With r2SCAN, we obtain for Si_Mo at the coincidence interface of tetragonal MoSi2(110) with α-quartz SiO2(0001) terminated by O (antisite defect on an Mo site 0.5 Å off the interface plane, 1 antisite per 1.59 nm², 9:7 surface-cell ratio, 19° in-plane rotation, SiO2 under 4.4% and 4% strain) (remark: not checked against measurements; an idealized interface, with no sites tried inside the SiO2; the partner has distorted) a segregation energy from a substitutional site in bulk MoSi2 (negative if bound) of -5.75 eV.